rev-vdW-DF2 predicts that the reaction Al(dmap)I* → AlI* + dmap* on Al/Cu-terminated θ-CuAl2(101) (dmap: 1-dimethylamino-2-propoxide) (remark: this method puts whole depositions too far uphill) has a reaction energy with each species adsorbed separately of 0.55 eV. r²SCAN+rVV10//rev-vdW-DF2 gives the elementary step SiCl4* → SiCl3* + Cl* on δ-phase Ni2Si(100) in the b < a < c axis setting (Ni termination) with Si pre-adsorbed at 15.3 per nm² (simulation cell of 1.05 nm² in the surface plane) (remark: not checked against measurements) a reaction energy with each species adsorbed separately of -0.77 eV. rev-vdW-DF2//r²SCAN+rVV10 gives the ligand transfer F* + BCl3 → Cl* + BFCl2, which hands Cl to a top In atom (originally bonded to 6 F; already with 2 Cl in place of as many F) on InF3 (01-12) surface (lateral cell area of 1.17 nm²) (remark: not checked against measurements; other bonds change too; the product has a lower form) an overall reaction energy, separated reactants to separated products of -0.06 eV and a desorption energy of the volatile product of 1.03 eV. optB88-vdW//rev-vdW-DF2 predicts that the reaction SiH2(CH3)2* → SiH2CH3* + CH3* on W(110) (remark: not checked against measurements) has a reaction energy with each species adsorbed separately of -0.52 eV. r²SCAN+rVV10//rev-vdW-DF2 predicts that the decomposition of surface-bound SiH3F to surface-bound SiH2F and H on Si-terminated ZrSi2(021) (c < a < b) (remark: not checked against measurements) has a reaction energy with each species adsorbed separately of -1.33 eV. HSE06-D3(BJ)//r²SCAN+rVV10 with a ωB97M-V cluster correction gives the reaction O-H* + ScCp3 → O-Sc(C5H5)2* + CpH (first ligand exchange) on α-cristobalite SiO2(101) surface with 4.9 single silanol groups/nm² (periodic cell with a 1.63 nm² cross section) (remark: not checked against measurements) an overall reaction energy ΔE (isolated reactants → isolated products) of -1.21 eV, a reaction energy from isolated reactants to adsorbed products (before desorption) of -1.82 eV and an E_des of the gas-phase product of 0.61 eV. rev-vdW-DF2//r²SCAN+rVV10 gives the etch step (*Ge)(*Si)(*SiCl)GeCl + H(g) → (*Ge)(*SiCl)GeHCl + *Si• (H• breaking the Ge-Si back bond, from the Ge side) on Si0.5Ge0.5(100)-(2×1):Cl (one Cl per dimer atom) (at a site with one Ge that starts bonded to Cl at 2.16, Si at 2.41, Si at 2.47 and Ge at 2.44 Å, whose 2.41 Å bond breaks, 1.22 nm² cell) (remark: not checked against measurements; one random arrangement of the alloy; other bonds change too) an E_rxn (product minus isolated reactants) of -1.07 eV. RPBE//rev-vdW-DF2 gives the reaction Ni(Me-amd)2* → Ni(Me-amd)* + Me-amd* on Al/Ni-terminated NiAl(110) precovered with 4.9 CN per nm² (1.64 nm² cell, Me-amd: N,N'-dimethylacetamidinate) (remark: this method puts whole depositions too far uphill) a reaction energy with each species adsorbed separately of -0.98 eV. r²SCAN+rVV10 gives the reaction Bi (adatom) + Si (top layer) → Bi (top layer) + Si (adatom) (an adatom's exchange into the top layer) on clean Si0.75Ge0.25(001)-(2×1), coherently strained to the Si lattice constant (−1.0%) (2.36 nm² slab cell) (remark: not checked against measurements; one random arrangement of the alloy) a reaction energy ΔE of -0.07 eV and a reaction energy to the product, at the best site found of -0.24 eV. rev-vdW-DF2 gives the surface step CH3OH* + O* → CH3O* + OH* on an Mo(110) slab carrying 6.2 preadsorbed O atoms per nm² (simulation cell of 1.12 nm² in the surface plane) (remark: not checked against measurements) a reaction energy with each species adsorbed separately of -0.51 eV. RPBE//rev-vdW-DF2 predicts that the surface step Si2H6* + F* → SiH3SiH2* + HF* on Si-terminated tetragonal MoSi2(112) with 14.5 F per nm² already adsorbed (simulation cell of 1.24 nm² in the surface plane) (remark: not checked against measurements; the surface itself rearranges; the layer rearranges into a lower form than its reference; an adsorbed state may be short-lived; the layer rearranges into a higher form than its reference, and a lower one may exist; the layer has a lower arrangement that the search missed; may include a further rebuilding of the surface) has a reaction energy with each species adsorbed separately of 1.37 eV. rev-vdW-DF2 gives the reaction C2* → 2 C* on Ru/Si-terminated CsCl-type RuSi(110) precovered with 12.3 Si per nm² (simulation cell of 0.97 nm² in the surface plane) (remark: not checked against measurements; the surface itself rearranges) a reaction energy with each species adsorbed separately of 0.08 eV. optB88-vdW//rev-vdW-DF2 predicts that Ta(NH)I3* → Ta(HI)NI2* on the N-terminated ε-TaN(10-11) surface (remark: this method puts whole depositions too far uphill; a pose with a barely broken bond is lower) has a reaction energy with each species adsorbed separately of 0.61 eV. r²SCAN+rVV10//rev-vdW-DF2 gives the reaction MoOBr* → MoBr* + O* on Si-terminated Mo5Si3(110) (remark: this method puts whole depositions too far uphill) a reaction energy with each species adsorbed separately of -0.21 eV. rev-vdW-DF2 gives the reaction Al(CH3CH(CH2)CH3)2* → Al(CH3CH(CH2)CH3)* + CH3CH(CH2)CH3* on Al-terminated D023-ZrAl3(110) (remark: this method puts whole depositions too far uphill) a reaction energy with each species adsorbed separately of -0.08 eV. rev-vdW-DF2//r²SCAN+rVV10 predicts that the etch step HBr(g) → Br (on 1 Zr) + H (on 1 O) (HBr splitting its H-Br bond, starting over Zr and O) on fluorinated monoclinic ZrO2(001), with 7.5 bridging F per nm² (periodic slab with a lateral area of 1.07 nm²) (remark: not checked against measurements) has an E_rxn (product minus isolated reactants) of -1.12 eV. optB88-vdW//rev-vdW-DF2 gives CH3CH2I* dissociation into CH3CHI* + H* on the Ru(0001) surface at an acac coverage of 2.5 nm⁻² (1.59 nm² cell, acac: acetylacetonate) (remark: not checked against measurements) a reaction energy with each species adsorbed separately of 0.81 eV. PBE0-D3(BJ) on r²SCAN+rVV10 geometries predicts that the reaction Si-OH + H2S → Si-SH + H2O of one molecule with one Si-OH bond in SiO2 glass with six Si atoms per OH group (represented by Si36O75H6) (at a representative 1.61 Å Si–O bond, with the attacked Si coordinated by 4 O, and the leaving O by 1 H and 1 Si at 117° to that bond) (remark: the same calculation in r2SCAN+rVV10 missed its lab check on reaction energies; the glass is a bond-switching model) has an overall reaction energy from the separated molecule and glass to the reacted glass and gaseous by-product (negative if exothermic) of 0.64 eV. HSE06-D3(BJ)//r²SCAN+rVV10 gives the etch step (*Si)2(*SiF)SiF → the surface without it + SiF2(g) (SiF2 leaving, with its neighbour's F; doped with P; P in place of a subsurface Si, two bonds from the site) on F-terminated Si(100)-(2×1) (one F per dimer atom) (periodic slab with a lateral area of 1.18 nm²) (remark: r2SCAN+rVV10 missed its lab check on desorption; a state is metallic, and so sensitive to the k-mesh; for the first to leave a perfect terrace; for very heavy doping, and the dopant's effect is uncertain by about 0.1 eV; its electronic state is in doubt) a ΔE for the reaction giving separated products of 4.30 eV. ωB97M-V//r²SCAN+rVV10 gives the ligand transfer F* + Al(CH3)3 → CH3* + AlF(CH3)2, which hands CH3 to a top Al atom (originally bonded to 3 O and 3 F; already with 2 CH3 in place of as many F) on fluorinated alpha-Al2O3(0001), 15.3 F/nm² (lateral cell area of 1.37 nm²) (remark: not checked against measurements; a surface atom is also pulled from its site; other bonds change too) an overall reaction energy, separated reactants to separated products of 1.58 eV, a reaction energy from the separated reactants to the adsorbed products, before desorption of 0.40 eV and a desorption energy of the volatile product of 1.18 eV. r²SCAN+rVV10//rev-vdW-DF2 gives the surface reaction Si3H8_ad → SiH3SiH2SiH2_ad + H_ad on Si-terminated Mo3Si(110) in the presence of 14.8 coadsorbed F per nm² (simulation cell of 1.35 nm² in the surface plane) (remark: not checked against measurements; the surface itself rearranges; the layer rearranges into a lower form than its reference; it may split as it lands; the layer has a lower arrangement that the search missed; may include a further rebuilding of the surface) a reaction energy with each species adsorbed separately of -0.58 eV. r²SCAN+rVV10//rev-vdW-DF2 gives the reaction HfCp2Cl2* → Hf(cyclo[CCHCHCHCH])CpCl2* + H* on Hf/N-terminated HfN(100) (remark: this method puts whole depositions too far uphill) a reaction energy with each species adsorbed separately of -2.08 eV. optB88-vdW//rev-vdW-DF2 gives the elementary step SiH2I2* → SiHI2* + H* on CoSi(100) (Co/Si termination) precovered with 1.9 cyclopentadienyl (Cp) per nm² (simulation cell of 1.56 nm² in the surface plane) (remark: not checked against measurements; it may split as it lands) a reaction energy with each species adsorbed separately of 0.08 eV. optB88-vdW//rev-vdW-DF2 predicts that the reaction CO2* → CO* + O* on Al-terminated RuAl(100) precovered with 11.2 CO per nm² (simulation cell of 1.07 nm² in the surface plane) (remark: not checked against measurements; an adsorbed state may be short-lived; the layer rearranges into a higher form than its reference, and a lower one may exist) has a reaction energy with each species adsorbed separately of 0.81 eV. r²SCAN+rVV10 gives the reaction S-S + H2O → S-OH + H-S of one molecule with one S-S bond in GeS2 (amorphous) (single 2.06 Å S–S bond, a low-TS choice, attacked S linked to 1 S and 1 Ge, leaving S linked to 1 S and 1 Ge at an angle of 100° to the bond) (remark: this method missed its lab check on reaction energies; a learned potential made the glass) an energy change on reaction, starting from the free gas and the gas-free glass (negative when favoured) of 0.86 eV. r²SCAN+rVV10 gives the etch step (*N)(*O)2SiF + HF(g) → (*N)(*O)SiF2 + *OH (HF breaking the Si-O back bond, with a neighbouring group of the surface as the proton's relay) on amorphous Si2N2O surface with 1.7 NH2/nm², 3.4 OH/nm² and 3.4 NH/nm² (Si centre, starting bond lengths Si–F 1.59 Å, Si–O 1.62 Å, Si–O 1.62 Å, Si–N 1.70 Å, 1.62 Å bond cleaved, surface area per cell 1.18 nm²) (remark: not checked against measurements; its edge-sharing tetrahedra may be unusually reactive; one patch of a glass that a learned potential made; one site of one small amorphous model; the surface is metastable, as it has a lower form) an E_rxn (product minus isolated reactants) of -0.46 eV. optB88-vdW//rev-vdW-DF2 gives H2O2* → 2 OH* on O-precovered Ir(111) (9.7 O/nm²) (simulation cell of 1.03 nm² in the surface plane) (remark: not checked against measurements; the layer rearranges into a higher form than its reference, and a lower one may exist; the search may have missed a lower arrangement of the layer) a reaction energy with each species adsorbed separately of -1.66 eV. r²SCAN+rVV10 predicts that the etch step (*Ge)3Ge• + BCl3(g) → (*Ge)3GeCl + BCl2(g) (the dangling bond taking Cl from BCl3) on Ge(111):H (1 H per top Ge) (periodic slab with a lateral area of 1.25 nm²) (remark: not checked against measurements) has an overall reaction energy (isolated reactants to isolated products) of 1.19 eV, a reaction energy from separated reactants to adsorbed products of 0.94 eV and a desorption energy E_des of the volatile product of 0.25 eV. rev-vdW-DF2 on r²SCAN+rVV10 geometries predicts that the reaction Hf-O + H2 → Hf-H + H-O of one molecule with one Hf-O bond in HfAl2O5 (amorphous) (one 2.09 Å bond, chosen for its low-lying saddle point, between the attacked Hf (bonded to 6 O) and the leaving O (bonded to 2 Al and 1 Hf, at 99° and 111° to the bond)) (remark: the same calculation in r2SCAN+rVV10 missed its lab check on reaction energies; a learned potential made the glass; other bonds change too; the search is unsure in glasses with a metal; the attacked bond doesn't fully break) has an energy change on reaction, starting from the free gas and the gas-free glass (negative when favoured) of 1.04 eV. optB88-vdW//rev-vdW-DF2 predicts that Al(CH3CH(CH2)CH3)F* → AlF* + CH3CH(CH2)CH3* on the Al-terminated Ni2Al3(10-11) surface (remark: this method puts whole depositions too far uphill) has a reaction energy with each species adsorbed separately of -0.31 eV. rev-vdW-DF2//r²SCAN+rVV10 gives the reaction Me* → CH2* + H* (ligand's decomposition on a metal; following CH4 → Me* + H) on Cu(111) clean surface (0.88 nm² slab cell) (remark: not checked against measurements) a reaction energy ΔE of 0.86 eV and a reaction energy to the product, at the best site found of 0.82 eV. optB88-vdW//rev-vdW-DF2 gives SiH2I2* dissociation to SiH2I* + I* on the (10-12) face of Si-terminated TaSi2 carrying 7.9 CH3 per nm² (simulation cell of 1.53 nm² in the surface plane) (remark: not checked against measurements; the surface itself rearranges; an adsorbed state may be short-lived; it may split as it lands; the layer rearranges into a higher form than its reference, and a lower one may exist; the layer has a lower arrangement that the search missed) a reaction energy with each species adsorbed separately of -0.32 eV.